Calculated properties

With SevenNet-l3i5 (machine-learned potential), we obtain for tetragonal hafnium dioxide a formation energy per atom of -3.50 eV atom⁻¹. As measured, HfO2 (phase not stated) has a formation enthalpy of -271.5 kcal/mol (298 K).
With optB88-vdW, we obtain for Sc4In3N7 (C2/m) (remark: doubtful: it includes the strain energy of another functional's geometry) a formation energy per atom of -1.37 eV atom⁻¹.
With MACE-MPA-0 (machine-learned potential), we obtain for CdSi2 (R-3m) a formation energy per atom of 0.28 eV atom⁻¹.
With DFT (LDA), we obtain for W2MoReTe8 (Pm) (remark: doubtful: it includes the strain energy of another functional's geometry) a formation energy per atom of -0.13 eV atom⁻¹.
With DFT (PBE), we obtain for HfNb3O8 (Immm) (remark: doubtful: it includes the strain energy of another functional's geometry) a formation energy per atom of -2.82 eV atom⁻¹.
With MS2, we obtain for zirconium mononitride (ZrN) (P6_3/mmc) a formation energy per atom of -1.84 eV atom⁻¹. Measurements on ZrN (B1, Fm-3m) find a formation enthalpy of -365.5 kJ/mol.
With DFT (LDA), we obtain for K2ClBr (P4mm) a formation energy per atom of -2.29 eV atom⁻¹.
With DFT (PBE), we obtain for NdMo3Fe9 (Imm2) a formation energy per atom of 0.03 eV atom⁻¹.
Calculations on InGaAsSb (Ima2) with DFT (r2SCAN) yield a formation energy per atom of -0.28 eV atom⁻¹.
Calculations on MoVS3Te (P3m1) with SevenNet-l3i5 (machine-learned potential) (remark: doubtful: it includes the strain energy of another functional's geometry) yield a formation energy per atom of -0.64 eV atom⁻¹.
With MACE-MPA-0 (machine-learned potential), we obtain for Fe2CoPt3Ni2 (Pmmm) a formation energy per atom of -0.18 eV atom⁻¹.
Calculations on Li4Tl3GaSe8 (R3m) with DFT (PBEsol) (remark: doubtful: it includes the strain energy of another functional's geometry) yield a formation energy per atom of -0.60 eV atom⁻¹.
Calculations on VRu5Co4 (P4/mmm) with DFT (r2SCAN) (remark: doubtful: it includes the strain energy of another functional's geometry) yield a formation energy per atom of 0.13 eV atom⁻¹.
With DFT (PBE), we obtain for Ho2Ni3Ga9 (Cmcm) a formation energy per atom of -0.49 eV atom⁻¹.
With r²SCAN+D3(BJ), we obtain for ScYO3 (Cm) (remark: doubtful: it includes the strain energy of another functional's geometry) a formation energy per atom of -3.77 eV atom⁻¹.
Calculations on HfZr6VN8 (P2/m) with PET-OMat-S (machine-learned potential) yield a formation energy per atom of -1.70 eV atom⁻¹.
With PBE+D3(BJ), we obtain for RbNaSe (F-43m) (remark: doubtful: it includes the strain energy of another functional's geometry) a formation energy per atom of -0.97 eV atom⁻¹.
Calculations on WCo3PtNi3 (P-4m2) with DFT (LDA) (remark: doubtful: it includes the strain energy of another functional's geometry) yield a formation energy per atom of -0.06 eV atom⁻¹.
With PBE+D3(BJ), we obtain for CuGaF2Cl2 (P4mm) a formation energy per atom of -1.26 eV atom⁻¹.
With DFT (PBEsol), we obtain for Ca6N2PAs (P4/mmm) a formation energy per atom of -1.13 eV atom⁻¹.
With DFT (PBEsol), we obtain for aluminium niobate (AlNbO4) (P-4m2) (remark: doubtful: it includes the strain energy of another functional's geometry) a formation energy per atom of -2.72 eV atom⁻¹.
With DFT (PBEsol), we obtain for delafossite AgTaN2 (remark: doubtful: it includes the strain energy of another functional's geometry) a formation energy per atom of -0.74 eV atom⁻¹.
With DFT (PBE), we obtain for Ho3Ni6Ge2 (Im-3m) a formation energy per atom of -0.60 eV atom⁻¹.
With revPBE, we obtain for Si3Ge3N8 (C2) (remark: doubtful: it includes the strain energy of another functional's geometry) a formation energy per atom of -0.25 eV atom⁻¹.